Simulation summary

Crystal & Symmetry & System & Functional & Result \\
\hline
rocksalt InN & Fm$\bar{3}$m, No. 225 & - & AMSET without the carriers' screening of phonons (r2SCAN's bands fitted to HSE06's, with spin-orbit coupling) & ratio of POP to total scattering rate for holes in the pristine crystal at T = 600 K 86 %; p-type power factor anisotropy at 600 K (AMSET, best-axis peak over worst-axis value at the same doping) 1.0; doping-optimised p-type AMSET power factor along the most favourable axis at 600 K 87.7 μW/(cm K²); hole conductivity σ$_{p}$ from AMSET (10¹⁹ holes/cm³, 600 K) 27 S/cm; hole drift mobility μ computed using AMSET at a carrier density of 10¹⁹ cm⁻³ and 600 K 17 cm² V⁻¹ s⁻¹ \\
Ra$_{2}$HgSn intermetallic & Fm$\bar{3}$m, No. 225 & temperature: 600, bands: hse06, carriers: holes, doping: 19 & AMSET without the carriers' screening of phonons (r2SCAN's bands fitted to HSE06's, with spin-orbit coupling) & ratio of POP to total scattering rate for holes in the pristine crystal at T = 600 K 82 %; hole POP scattering rate at 600 K (undoped crystal) 57.2 per ps; hole conductivity σ$_{p}$ from AMSET (10¹⁹ holes/cm³, 600 K) 344 S/cm; p-type Seebeck coefficient S (10¹⁹ cm⁻³, 600 K, AMSET) -198 μV/K \\
BiSbTe$_{3}$ & R3m, No. 160 & temperature: 600, bands: hse06, carriers: holes, doping: 19 & AMSET without the carriers' screening of phonons (r2SCAN's bands fitted to HSE06's, with spin-orbit coupling) & ratio of POP to total scattering rate for holes in the pristine crystal at T = 600 K 82 %; hole POP scattering rate at 600 K (undoped crystal) 71.1 per ps; hole conductivity σ$_{p}$ from AMSET (10¹⁹ holes/cm³, 600 K) 284 S/cm; p-type Seebeck coefficient S (10¹⁹ cm⁻³, 600 K, AMSET) 95 μV/K \\
silver indium telluride (AgIn$_{5}$Te$_{8}$) & P$\bar{4}$2m, No. 111 & - & AMSET without the carriers' screening of phonons (r2SCAN's bands fitted to HSE06's, with spin-orbit coupling) & ratio of POP to total scattering rate for holes in the pristine crystal at T = 600 K 88 %; p-type power factor anisotropy at 600 K (AMSET, best-axis peak over worst-axis value at the same doping) 602.1; doping-optimised p-type AMSET power factor along the most favourable axis at 600 K 19.9 μW/(cm K²); hole conductivity σ$_{p}$ from AMSET (10¹⁹ holes/cm³, 600 K) 23 S/cm; hole drift mobility μ computed using AMSET at a carrier density of 10¹⁹ cm⁻³ and 600 K 14 cm² V⁻¹ s⁻¹ \\